First-principles data

ordered In0.5Al0.5GaO3 (Cm, No. 8) by DFT (PBE) → mean bond length at the Ga site for 4-fold coordination 1.876 Å, mean bond length at the Al site for 4-fold coordination 1.945 Å
orthorhombic Ag3Sn by r²SCAN+rVV10 → electronic density of states near the Fermi level (within about 0.2 eV) 0.278 states/eV per atom
TiNiCu (I4mm), neutral Ti-on-Cu antisite, 27-atom cell by DFT (PBE) → average displacement of first-nearest-neighbor atoms away from the defect site 0.038 Å, largest atomic shift in the host crystal 0.214 Å
ordered ZnS0.5Te0.5 (P3m1, No. 156) by r2SCAN meta-GGA → cell length a 4.076 Å, lattice constant c 13.31 Å
ordered Si0.25Ge0.75SSe (P1, No. 1) by DFT-LDA → enthalpy of formation -0.4 eV/atom
GeSiO4 (C2221), (110) surface, 15.0 Å film by DFT (PBE) → ionization potential 8.4 eV
CoF2 (100) surface (P42/mnm, No. 136), 4.6 Å thick film by DFT (PBEsol) → electron affinity χ 5.5 eV
ZrTiPd2Si4 (Pm) by DFT (PBE) → electronic density of states near the Fermi level (within about 0.4 eV) 0.373 states/eV per atom